Computed values

When the reaction O-H* + Ru(acac)2(CO)2 → O-Ru(acac)(CO)2* + Hacac (Ru(acac)2(CO)2 = bis(acetylacetonato)dicarbonylruthenium) at a full inhibitor layer of bis(dimethylamino)dimethylsilane (bound by SiMe2(NMe2)2 + H* → SiC4H12N* + C2H7N; 2.1 per nm²) on amorphous SiO2 film surface with an areal OH density of 4.1/nm² (surface cell area 1.45 nm², p = 10 Pa) is calculated with transition-state theory on rev-vdW-DF2//r2SCAN+rVV10 (remark: not checked against measurements; one patch of a glass that a learned potential made; the slab has a lower form; with estimated vibrations), the Arrhenius activation energy for desorption of the gaseous product at 250 °C is 0.85 eV and the base-10 logarithm of the product desorption rate constant in s⁻¹ at 250 °C is 10.7. When the reaction O-H* + Hf(OiPr)4 → O-Hf(OiPr)3* + iPrOH (Hf(OiPr)4 = tetraisopropoxohafnium) on amorphous HfO2 with 6.7 OH per nm² (2.39 nm² cell, gas at 10 Pa) is calculated with transition-state theory on optB88-vdW//r2SCAN+rVV10 (remark: not checked against measurements; one patch of a glass that a learned potential made), the Arrhenius activation energy for desorption of the gaseous product at 250 °C is 0.78 eV and the base-10 logarithm of the product desorption rate constant in s⁻¹ at 250 °C is 9.9.